At the DFT (r2SCAN) level, CoNi3Mn4 in Im-3m, No. 229 (remark: doubtful) shows an energy of mixing from NiMn and CoMn in the Pm-3m structure of -41.85 meV/atom.

At the hybrid DFT (HSE06) level, TlIn3ZrTe4 in P-1 shows a calculated band gap of 0.48 eV.

At the DFT (r2SCAN) level, a (1 0 0)-oriented surface of BeZnS2 in Pna21, No. 33 (12.4 Å thick film) shows an ionization energy of 6.45 eV.

At the WC level, ordered Sr0.5Ca0.5Sn3 in R-3m, No. 166 shows a calculated band gap of 0.00 eV.

According to hybrid DFT (HSE06), a (11-20) surface slab of palladium diselenide (t ≈ 8 Å, outermost Pd atoms replaced with Pt) has a density of states within about 0.2 eV of the Fermi level of 0.520 states/eV per atom.

At the DFT (PBEsol) level, a (11-20)-oriented surface of HgP2 in Cm, No. 8 (10.0 Å thick film) shows a surface energy of 0.47 J/m².

According to r²SCAN+D4, a (0 0 1)-oriented surface of BaZnCl4 in Pbcn, No. 60 (6.8 Å thick film) has an electron affinity of 2.62 eV.

At the DFT (r2SCAN) level, the (10-10) surface of LaNi3Si2 in P63/mmc (6.8 Å film) shows a surface energy of 1.89 J/m².